Computed values

| Formula | Symmetry | Case | Functional | Remark | Surface formation energy [J m⁻²] |
|---|---|---|---|---|---|
| AlCl3 | I4132 | (310) surface | r²SCAN | - | 0.1 |
| (0001)-oriented CaPb2SnTe4 surface | R-3m, rhombohedral | - | r²SCAN | - | 0.3 |
| BaV4O11 | Cmc21 | (010) surface | r2SCAN+U | perhaps lowered by a distortion | 0.1 |
| (010)-oriented Cs4Te3S3 surface | P21, monoclinic | - | r2SCAN+rVV10 | may be polar | 0.3 |
| (10-17)-oriented CaY4ReIr2AlH24 surface | R3m, rhombohedral | - | r²SCAN | may be polar | 0.8 |
| (110)-oriented LiNi2Si surface | Fm-3m, cubic | ISPIN = 1 | r²SCAN | - | 1.4 |
| (010)-oriented ScHf3N surface | Pmn21, orthorhombic | - | r²SCAN | - | 1.6 |
| (103)-oriented Fe2CoNi surface | Pmmm, orthorhombic | - | r²SCAN | - | 2.3 |
| InSi4P | C2 | (100) surface | r²SCAN | - | 0.7 |
| (11-2)-oriented LiGe surface | P2/m, monoclinic | - | r²SCAN | - | 0.5 |
| Ti4C2ON | R-3m | (01-18) surface | r²SCAN | - | 1.6 |
| (114)-oriented Cs5RbIn2Bi2As2 surface | C2, monoclinic | - | r2SCAN+rVV10 | perhaps lowered by a distortion | 0.3 |
| (0001)-oriented In3SnO6 surface | R-3, rhombohedral | - | r²SCAN | - | 0.5 |
| (100)-oriented Cd3Sb2O8 surface | C2/m, monoclinic | - | r²SCAN | - | 0.7 |
| Fe3Ni | P4/mmm | (221) surface | r²SCAN | - | 2.5 |
| (111)-oriented CdAs2 surface | Pna21, orthorhombic | - | r²SCAN | may be polar | 0.5 |
| (210)-oriented BiRhSe surface | P213, cubic | - | r2SCAN+rVV10 | - | 1.1 |
| (11-23)-oriented InTe surface | P63/mmc, hexagonal | - | r2SCAN+rVV10 | - | 0.5 |
| (111)-oriented NiO2 surface | Fd-3m, cubic | ISPIN = 1 | r²SCAN | - | 2.1 |
| YBiO3 | R-3 | (0001) surface | r²SCAN | - | 0.1 |
| (301)-oriented AlP surface | P42/mnm, tetragonal | - | r²SCAN | - | 0.8 |
| PH4Br | P4/nmm | (211) surface | r2SCAN+rVV10 | - | 0.3 |
| (100)-oriented NaAsTe2 surface | I41md, tetragonal | - | r²SCAN | may be polar | 0.3 |
| (21-30)-oriented KAg3Au2 surface | P6/mmm, hexagonal | - | r²SCAN | - | 0.8 |